LuTiN2 [P4/nmm] / r²SCAN+rVV10 / bulk modulus 223 GPa